With harmonic transition-state theory on rev-vdW-DF2, we obtain for the reaction TaF5* → TaF4* + F* on Si-terminated TaSi2(10-12) precovered with 6.5 I per nm² (1.53 nm² cell) (remark: this method missed its lab check on clean surfaces' barriers; the search may have missed a lower arrangement of the layer; may be too fast, as any rise to the separated fragments isn't counted) a log10 of the reactive uptake coefficient at 300 °C, excluding site blocking by the layer of -13.4. Calculations on SiH3CH3* → SiH2CH3* + H* on Ni/Si-terminated NiSi(111) with 1.9 EtCp/nm² preadsorbed (supercell area of 1.54 nm²) with harmonic transition-state theory on optB88-vdW//rev-vdW-DF2 (remark: the same calculation in rev-vdW-DF2 missed its lab check on clean surfaces' barriers; any barrier to entering the layer is left out; no saddle was found on the path) yield a log10 of the reactive uptake coefficient at 300 °C, excluding site blocking by the layer of -0.4. With harmonic transition-state theory on r²SCAN+rVV10//rev-vdW-DF2, we obtain for Ru(CO)4(a) → Ru(CO)3(a) + CO(a) on Ru(0001) precovered with 7.9 × 10¹⁴ NH/cm² (supercell area of 1.02 nm²) (remark: the same calculation in rev-vdW-DF2 missed its lab check on clean surfaces' barriers; the layer rearranges into a higher form than its reference, and a lower one may exist; may be too fast, as any rise to the separated fragments isn't counted) a log10 of the reactive uptake coefficient at 300 °C, excluding site blocking by the layer of 0.0. Calculations on the HCHO* → HCO* + H* step on iridium(111) carrying 2.5 preadsorbed N,N'-dimethylacetamidinate (Me-amd) ligands per nm² (1.61 nm² cell, Me-amd: N,N'-dimethylacetamidinate) with harmonic transition-state theory on rev-vdW-DF2 (remark: this method missed its lab check on clean surfaces' barriers; any barrier to entering the layer is left out) yield a log10 of the reactive uptake coefficient at 300 °C, excluding site blocking by the layer of 0.0. Calculations on the bond-breaking step CH3CH2I* → CH2CH2I* + hydrogen adatom on molybdenum (110) with a preadsorbed N(CH3)2 density of 4.5 nm⁻² (supercell area of 1.12 nm²) with harmonic transition-state theory on optB88-vdW//rev-vdW-DF2 (remark: the same calculation in rev-vdW-DF2 missed its lab check on clean surfaces' barriers; the layer rearranges into a higher form than its reference, and a lower one may exist; a lower path, on which other bonds change too, may exist; may be too fast, as any rise to the separated fragments isn't counted; a reactant or product has no intact minimum) yield a log10 of the reactive uptake coefficient at 300 °C, excluding site blocking by the layer of -5.9. With harmonic transition-state theory on RPBE//rev-vdW-DF2, we obtain for the decomposition of AlI3* to AlI2* + I* over Al/Rh-terminated RhAl(110) in the presence of preadsorbed atomic chlorine (5.9 atoms/nm²) (supercell area of 1.01 nm²) (remark: the saddle has no imaginary mode on a rigid slab; may be too fast, as any rise to the separated fragments isn't counted) a log10 of the reactive uptake coefficient at 300 °C, excluding site blocking by the layer of -9.2. Calculations on the reaction SiH2I2* → SiH2I* + I* on Si-terminated Mo3Si(110) precovered with 3.7 N(CH3)2 per nm² (1.35 nm² cell) with harmonic transition-state theory on r²SCAN+rVV10//rev-vdW-DF2 (remark: the same calculation in rev-vdW-DF2 missed its lab check on clean surfaces' barriers; the layer rearranges into a higher form than its reference, and a lower one may exist; the search may have missed a lower arrangement of the layer; any barrier to entering the layer is left out) yield a log10 of the reactive uptake coefficient at 300 °C, excluding site blocking by the layer of 0.0. With harmonic transition-state theory on optB88-vdW//rev-vdW-DF2, we obtain for surface Al(CH3)3 splitting into Al(CH3)2 and CH3, all adsorbed, on Al/Co-terminated CoAl(110) precovered with 3.3 PF3 per nm² (supercell area of 0.91 nm²) (remark: the same calculation in rev-vdW-DF2 missed its lab check on clean surfaces' barriers; no saddle, as the path falls straight to the products; DFT didn't follow the whole path) a log10 of the reactive uptake coefficient at 300 °C, excluding site blocking by the layer of -1.8. Calculations on the reaction Ti(N(CH3)2)2Cl2* → Ti(N(CH3)2)Cl2* + N(CH3)2* on Si-terminated C54-TiSi2(111) precovered with 8.8 Cl per nm² (supercell area of 1.36 nm²) with harmonic transition-state theory on optB88-vdW//rev-vdW-DF2 (remark: the same calculation in rev-vdW-DF2 missed its lab check on clean surfaces' barriers; the surface itself rearranges; counts from the reactant's rearranged layer; the top may be too high, as its layer is in a higher form than the reactant's; the search may have missed a lower arrangement of the layer; may include a further rebuilding of the surface; DFT didn't follow the whole path; may be too fast, as any rise to the separated fragments isn't counted) yield a log10 of the reactive uptake coefficient at 300 °C, excluding site blocking by the layer of -38.0. With harmonic transition-state theory on optB88-vdW//rev-vdW-DF2, we obtain for the reaction PtCl2(CO)2* → PtCl2(CO)* + CO* on Si-terminated PtSi(011) (axes b < a < c) precovered with 17.7 Pt per nm² (1.58 nm² cell) (remark: the same calculation in rev-vdW-DF2 missed its lab check on clean surfaces' barriers; the surface itself rearranges; may be too fast, as any rise to the separated fragments isn't counted) a log10 γ at 300 °C, γ = reaction probability per gas-surface collision of 0.0. With harmonic transition-state theory on optB88-vdW//rev-vdW-DF2, we obtain for the WSi2(112) surface reaction WCl6* → WCl5* + Cl* (tetragonal structure, Si-terminated slab, 14.5 at./nm² of preadsorbed Si) (supercell area of 1.24 nm²) (remark: the same calculation in rev-vdW-DF2 missed its lab check on clean surfaces' barriers; the layer rearranges into a lower form than its reference; the search may have missed a lower arrangement of the layer) a log10 γ at 300 °C, γ = reaction probability per gas-surface collision of 0.0. Calculations on the reaction SiH3Cl* → SiH2Cl* + H* on Si-terminated tetragonal MoSi2(112) precovered with 6.5 Br per nm² (1.24 nm² cell) with harmonic transition-state theory on rev-vdW-DF2 (remark: this method missed its lab check on clean surfaces' barriers; the layer has a lower arrangement that the search missed; the barrier may be too high, as the path starts above the reactants' lowest state; the surface itself rearranges; the layer rearranges into a higher form than its reference, and a lower one may exist) yield a log10 of the reactive uptake coefficient at 300 °C, excluding site blocking by the layer of -9.6.